formula & symmetry & system & functional & remark & result \\
\hline
trigonal MoTaSTe₃ & P3m1, #156 & - & WC & doubtful & density of states within about 0.4 eV of the Fermi level 0.488 states/eV per atom \\
tetragonal RbCu₄S₃ & P4/mmm, #123 & P atom occupying a S lattice site (PS) (8-fold site), substituted fraction x = 1/12 & r2SCAN meta-GGA & - & density of states within about 0.4 eV of the Fermi level 0.404 states/eV per atom \\
α′-CoFe & - & - & DFT (PBE) & doubtful & density of states within about 0.4 eV of the Fermi level 0.694 states/eV per atom; spin polarisation near the Fermi level -54.82 % \\
orthorhombic VWN₂ & Pmm2, #25 & Mo atom occupying a W lattice site (Mo(W)), substituted fraction x = 1/8 & DFT (PBEsol) & - & density of states within about 0.4 eV of the Fermi level 0.441 states/eV per atom \\
rhombohedral Y₂NP & R3̄m, #166 & La atom occupying an Y lattice site (LaY), substituted fraction x = 1/14 & DFT (PBEsol) & - & density of states within about 0.4 eV of the Fermi level 0.160 states/eV per atom \\
trigonal Ti₃Ta₃Al₂C₄ & P3m1, #156 & neutral interstitial C (Cᵢ), 48 atoms per supercell & DFT (PBEsol) & - & density of states within about 0.4 eV of the Fermi level 0.346 states/eV per atom \\
rhombohedral LiCd & R3̄m, #166 & In atom occupying a Cd lattice site (InCd), In doping level: 25% & r2SCAN meta-GGA & - & density of states within about 0.4 eV of the Fermi level 0.329 states/eV per atom \\
orthorhombic Co₃Pt₂Ni₃ & Pmmm, #47 & - & DFT (PBEsol) & - & density of states within about 0.4 eV of the Fermi level 1.231 states/eV per atom; spin polarisation near the Fermi level -60.00 %; largest spin moment on one atom 1.843 μB \\
Ti5AlSiC3 & R3m & neutral C vacancy (site 1 of 3), 40-atom cell & MS2 & - & density of states within about 0.4 eV of the Fermi level 0.379 states/eV per atom \\
orthorhombic Ba₂ZrTaO₆ & Cmmm, #65 & Sr atom occupying a Ba lattice site (SrBa), substituted fraction x = 1/6 & r2SCAN meta-GGA & - & density of states within about 0.4 eV of the Fermi level 0.192 states/eV per atom \\
rhombohedral Ti₃NbCN₃ & R3m, #160 & neutral Ti on the Nb site (TiNb), 32 atoms per supercell & DFT (PBEsol) & - & density of states within about 0.4 eV of the Fermi level 0.380 states/eV per atom \\
trigonal In₂GaSb₃ & P3m1, #156 & neutral In on the Sb site (InSb) (next to 4 In), 24 atoms per supercell & r²SCAN+SOC & - & density of states within about 0.4 eV of the Fermi level 0.187 states/eV per atom \\
monoclinic In₄As₂NSb & Pm, #6 & - & DFT-LDA & - & density of states within about 0.4 eV of the Fermi level 0.132 states/eV per atom \\
trigonal Ru₂Ni & P3̄m1, #164 & Ag atom occupying a Ni lattice site (AgNi), Ag doping level: 25% & SCAN & - & density of states within about 0.4 eV of the Fermi level 1.128 states/eV per atom \\
WRu & P-6m2 & neutral W-on-Ru antisite, 36-atom cell & RPBE & - & density of states within about 0.4 eV of the Fermi level 0.920 states/eV per atom \\
trigonal Fe₆Sn₃SiGe₂ & P3m1, #156 & - & DFT (PBE) & - & density of states within about 0.4 eV of the Fermi level 0.866 states/eV per atom; spin polarisation near the Fermi level -48.07 %; largest spin moment on one atom 1.450 μB \\
Zr3STe5 & P3m1 & - & PBE+D3(BJ) & - & density of states within about 0.4 eV of the Fermi level 0.323 states/eV per atom \\
RuO2 & P42/mnm & neutral H interstitial, 24-atom cell & optB88-vdW & - & density of states within about 0.4 eV of the Fermi level 0.581 states/eV per atom \\
Hf4TiC5 & R-3m & B substituting for C (site 3 of 3), 5% B & DFT (PBEsol) & - & density of states within about 0.4 eV of the Fermi level 0.171 states/eV per atom \\
monoclinic NbW₃S₄Se₄ & Cm, #8 & - & r²SCAN+D3(BJ) & - & density of states within about 0.4 eV of the Fermi level 0.322 states/eV per atom \\
α-LiBi & - & Zn atom occupying a Li lattice site (ZnLi), Zn doping level: 12.5% & LAK & doubtful: differences from other cells or methods may come from unequal k-meshes, smearings or other settings & density of states within about 0.4 eV of the Fermi level 0.328 states/eV per atom \\
trigonal CoAgCu & P3m1, #156 & Ru atom occupying a Co lattice site (RuCo), substituted fraction x = 1/9 & DFT (PBEsol) & not the ground state & density of states within about 0.4 eV of the Fermi level 0.860 states/eV per atom; spin polarisation near the Fermi level -55.07 %; net spin moment of the cell 14.32 μB; largest spin moment on one atom 1.738 μB \\
trigonal Si₂CGe & P3m1, #156 & - & DFT (PBEsol) & - & density of states within about 0.4 eV of the Fermi level 0.176 states/eV per atom \\
tetragonal Ta₃Hf₂C₅ & I4/mmm, #139 & O atom occupying a C lattice site (OC) (next to 6 Ta), O doping level: 10% & WC & - & density of states within about 0.4 eV of the Fermi level 0.323 states/eV per atom \\
CaCuP & P63/mmc & Pb substituting for Cu, 1 in 8 & SCAN & doubtful & density of states within about 0.4 eV of the Fermi level 0.181 states/eV per atom \\
fcc Co & - & Zn at a substitutional site (ZnCo), substituted fraction x = 1/27 & WC & - & density of states within about 0.4 eV of the Fermi level 1.132 states/eV per atom; spin polarisation near the Fermi level -62.89 %; net spin moment of the cell 41.44 μB; largest spin moment on one atom 1.685 μB \\
trigonal TaCrAlC & P3̄m1, #164 & Ti atom occupying a Ta lattice site (TiTa), Ti doping level: 25% & DFT-LDA & doubtful: the average over energy may be far from the value at the Fermi level itself, and can even change the other way & density of states within about 0.4 eV of the Fermi level 0.579 states/eV per atom \\
orthorhombic ordered Hf₀.₅Zr₀.₅C & Pmmn, #59 & neutral vacant C site (VC) (next to 4 Hf and 2 Zr), 32 atoms per supercell & DFT (PBEsol) & - & density of states within about 0.4 eV of the Fermi level 0.204 states/eV per atom \\
ScCd3 & P63/mmc & - & DFT (PBE) & - & density of states within about 0.4 eV of the Fermi level 0.591 states/eV per atom \\
orthorhombic ordered Hf₀.₅Ti₀.₅C & Pmmn, #59 & Mn atom occupying a Ti lattice site (MnTi), substituted fraction x = 1/8 & DFT (PBE) & doubtful: a missing or small moment may come from starting with too little spin, or none & density of states within about 0.4 eV of the Fermi level 0.324 states/eV per atom \\
Zr6CO & P312 & - & DFT (PBEsol) & - & density of states within about 0.4 eV of the Fermi level 0.787 states/eV per atom; energy of mixing from Zr3O and Zr3C in the P6322 structure -26.91 meV/atom \\
monoclinic Ru₃Pt₅ & C2/m, #12 & neutral vacant Ru site (VRu) (next to 5 Pt and 7 Ru), 24 atoms per supercell & optB88-vdW & - & density of states within about 0.4 eV of the Fermi level 1.129 states/eV per atom \\